Computed values

crystal & method & remark & result \\
\hline
surface-bound BO on aluminum-terminated θ-CuAl2(001) & optB88-vdW//rev-vdW-DF2 & the same calculation in rev-vdW-DF2 missed its lab check & formation energy (against BH3(g), H2O(g) and H2(g)) -1.88 eV \\
CH2CN adsorbed on W(110) & optB88-vdW//rev-vdW-DF2 & the same calculation in rev-vdW-DF2 missed its lab check & formation energy (against CH4(g), NH3(g) and H2(g)) 1.05 eV \\